Compound & Symmetry & System & Method & Result \\
\hline
BaGaP2O8 & P-3 & Sb substituting for P, 1 in 6 & HSE06 & density of states within about 0.4 eV of the Fermi level 0.455 states/eV per atom \\
4Hc-TaSe$_{2}$ & - & Ag$_\text{Ta}$ defect (site 1 of 2), sublattice concentration 1/12 & r²SCAN & density of states within about 0.4 eV of the Fermi level 0.627 states/eV per atom \\
Ta5NbC6 & P-3m1 & - & optB88-vdW & density of states within about 0.4 eV of the Fermi level 0.307 states/eV per atom \\
A15 Nb$_{3}$Au & - & La$_\text{Nb}$ defect, 4.17% La doping & PBEsol & density of states within about 0.4 eV of the Fermi level 1.081 states/eV per atom \\
Heusler NbRu$_{2}$Al & - & Cr$_\text{Al}$ defect, sublattice concentration 1/8 & HSE12 & density of states within about 0.4 eV of the Fermi level 0.127 states/eV per atom; spin polarisation near the Fermi level 86.71 %; net spin moment of the cell 2.992 μB; largest spin moment on one atom 3.301 μB \\
InCr$_{4}$CoSe$_{8}$ & I$\bar{4}$m2 & Br$_\text{Se}$ defect (next to 3 Cr and 1 In), sublattice concentration 1/16 & PBEsol & density of states within about 0.4 eV of the Fermi level 0.446 states/eV per atom; spin polarisation near the Fermi level 76.27 %; net spin moment of the cell 20.43 μB; largest spin moment on one atom 2.996 μB \\
Y$_{3}$AlN & Pm$\bar{3}$m & Ga$_\text{Al}$ defect, sublattice concentration 1/7 & r²SCAN & density of states within about 0.4 eV of the Fermi level 0.380 states/eV per atom \\
TaW3S3Se5 & P1 & - & r2SCAN+rVV10 & density of states within about 0.4 eV of the Fermi level 0.283 states/eV per atom \\
Cr$_{4}$SnS$_{8}$ & F$\bar{4}$3m & - & r²SCAN & density of states within about 0.4 eV of the Fermi level 0.266 states/eV per atom; spin polarisation near the Fermi level 91.68 %; largest spin moment on one atom 2.887 μB \\
Zr$_{4}$Ru$_{7}$Si$_{6}$ & Im$\bar{3}$m & neutral Si$_\text{Ru}$ defect (12-fold site), 34 atoms per supercell & optB88-vdW & density of states within about 0.4 eV of the Fermi level 0.518 states/eV per atom \\
La$_{5}$InTe$_{4}$ & I4/m & neutral V$_\text{La}$ defect (next to 1 In and 5 Te), 30 atoms per supercell & r²SCAN & density of states within about 0.4 eV of the Fermi level 0.486 states/eV per atom \\
Pt$_{3}$Cu$_{2}$ & P4/m & neutral Cu$_\text{Pt}$ defect (next to 4 Cu and 8 Pt), 30 atoms per supercell & HSE06 & density of states within about 0.4 eV of the Fermi level 0.543 states/eV per atom \\
SrTa$_{2}$Nb$_{2}$O$_{6}$ & P4/mmm & - & r2SCAN-L & density of states within about 0.4 eV of the Fermi level 0.236 states/eV per atom \\
MgZrGa2 & P4/mmm & neutral N interstitial, 32-atom cell & MGGAC & density of states within about 0.4 eV of the Fermi level 0.310 states/eV per atom \\
Ge15C & P1 & neutral F interstitial, 32-atom cell & HSE06 & density of states within about 0.4 eV of the Fermi level 0.124 states/eV per atom \\
Ca$_{2}$Rh$_{3}$Ni & R$\bar{3}$m & - & HSE06 & density of states within about 0.4 eV of the Fermi level 0.553 states/eV per atom \\